When CO on N/Ru(0001) at an N precoverage of 3.9 atoms/nm² (1.02 nm² of surface per periodic cell) is calculated with r2SCAN+rVV10//rev-vdW-DF2 (remark: the same calculation in rev-vdW-DF2 missed its lab check on clean surfaces; the search may have missed a lower arrangement of the layer), the chemisorption or physisorption energy (negative if bound) is -2.05 eV and the adsorption energy relative to that on the clean surface (positive = destabilized) is 0.17 eV. We ran r2SCAN+rVV10 on HF/α-cristobalite SiO₂(101) with 4.9 OCH₃ nm⁻² (molecular adsorbate, areal density 0.61 nm⁻²) (remark: not checked against measurements) and found that its E_slab+ads − E_slab − E_ads,free is -0.56 eV. We ran r2SCAN+rVV10 on AlMe2(OiPr) adsorbed on fluorinated monoclinic HfO2(-111), with 18.3 F per nm² (molecular adsorbate, areal density 0.76 nm⁻²) (remark: not checked against measurements; counts from the monomer, though the vapour can be largely dimers; the surface is metastable, as it has a lower form; a bond of the surface opens) and found that its E_slab+ads − E_slab − E_ads,free is -2.20 eV. When dicobalt hexacarbonyl tert-butylacetylene adsorbed on Si(111), with one H on each top Si atom (coverage 0.87 per nm², intact) is calculated with ωB97M-V//r2SCAN+rVV10 (remark: not checked against measurements), the E_slab+ads − E_slab − E_ads,free is -0.81 eV. When Si₂H₆ adsorbed on N(CH₃)₂-precovered Mo(110) with 4.5 N(CH₃)₂ per nm² (1.12 nm² of surface per periodic cell) is calculated with r2SCAN+rVV10//rev-vdW-DF2 (remark: the same calculation in rev-vdW-DF2 missed its lab check on clean surfaces; it may split as it lands), the chemisorption or physisorption energy (negative if bound) is -0.34 eV. When PhSH adsorbed on hydroxylated α-Al2O3(0001), with 15.3 bridging OH per nm² (molecular adsorbate, areal density 0.73 nm⁻²) is calculated with HSE06-D3//r2SCAN+rVV10 (remark: not checked against measurements), the E_slab+ads − E_slab − E_ads,free is -0.90 eV. We ran r2SCAN+rVV10 on HCOOH adsorbed on TiN(111) whose next N layer is made up entirely of O, with one H per three O, attached to O (molecular adsorbate, areal density 1.08 nm⁻²) (remark: not checked against measurements; an idealized termination) and found that its E_slab+ads − E_slab − E_ads,free is -0.94 eV. When HfCp2Cl2 adsorbed on β-Si3N4(0001) with 6.0 F and 6.0 NH per nm² (molecular adsorbate, areal density 0.67 nm⁻²) is calculated with RPBE-D3//r2SCAN+rVV10 (remark: not checked against measurements), the E_slab+ads − E_slab − E_ads,free is -0.66 eV. We ran r2SCAN+rVV10//rev-vdW-DF2 on adsorbed SiH₃I on Si-terminated NiSi₂(111) (remark: the same calculation in rev-vdW-DF2 missed its lab check) and found that its chemisorption or physisorption energy (negative if bound) is -0.39 eV and its energy of formation from SiH₄(g), HI(g) and H₂(g) is -1.08 eV.